Simulation summary

| Formula | Space group | Case | Functional | Remark | Result |
|---|---|---|---|---|---|
| HfTiV$_{6}$ | P4mm | (1,1) superlattice | DFT-LDA | - | electronic density of states near the Fermi level (within about 0.4 eV) 1.639 states/eV per atom |
| LiPdAu | P-4m2 | 2 + 2 superlattice | BLYP | - | electronic density of states near the Fermi level (within about 0.4 eV) 0.399 states/eV per atom |
| Co$_{2}$LiGe | Fm$\bar{3}$m | - | HSE06 hybrid DFT | doubtful: the average over energy may be far from the value at the Fermi level itself, and can even change the other way | electronic density of states near the Fermi level (within about 0.4 eV) 0.252 states/eV per atom |
| VCrB$_{2}$ | Amm2 | (1,1) superlattice | r2SCAN meta-GGA | - | electronic density of states near the Fermi level (within about 0.4 eV) 0.497 states/eV per atom |
| TlSnBi | P3m1 | - | DFT-LDA | - | electronic density of states near the Fermi level (within about 0.4 eV) 0.486 states/eV per atom |
| Ba2ZrNbO6 | Pmma | 2 + 2 superlattice | DFT (PBEsol) | - | electronic density of states near the Fermi level (within about 0.4 eV) 0.158 states/eV per atom |
| VW$_{2}$Si$_{3}$C$_{6}$ | P3m1 | - | HSE06 hybrid DFT | - | electronic density of states near the Fermi level (within about 0.4 eV) 0.267 states/eV per atom |
| rock-salt ZrC | Fm-3m | - | DFT-LDA | - | electronic density of states near the Fermi level (within about 0.4 eV) 0.169 states/eV per atom |
| Ti2Mn | I4/mmm | - | TPSS | - | electronic density of states near the Fermi level (within about 0.4 eV) 1.317 states/eV per atom |
| CsCl-type MgY | - | - | TM | - | electronic density of states near the Fermi level (within about 0.4 eV) 1.054 states/eV per atom |
| Gd$_{3}$GaO | Pm$\bar{3}$m | - | DFT (PBEsol) | - | electronic density of states near the Fermi level (within about 0.4 eV) 1.429 states/eV per atom; spin polarization P close to the Fermi level -62.85 %; maximum atom-resolved spin moment 6.788 μ_B |
| MoNi$_{3}$ | P6$_{3}$/mmc | - | DFT (PBEsol) | - | electronic density of states near the Fermi level (within about 0.4 eV) 1.077 states/eV per atom |
| niobium diselenide | P6$_{3}$mc | - | r²SCAN+D3(BJ) | - | electronic density of states near the Fermi level (within about 0.4 eV) 0.524 states/eV per atom |
| VRu$_{3}$ | Pm$\bar{3}$m | - | AM05 | - | electronic density of states near the Fermi level (within about 0.4 eV) 1.155 states/eV per atom |
| β-molybdenum digermanide | - | - | DFT-LDA | - | electronic density of states near the Fermi level (within about 0.4 eV) 0.255 states/eV per atom |
| FeCoNiPt | Pmm2 | (1,1) superlattice | DFT (PBEsol) | - | electronic density of states near the Fermi level (within about 0.4 eV) 0.903 states/eV per atom; spin polarization P close to the Fermi level -38.60 %; maximum atom-resolved spin moment 2.880 μ_B |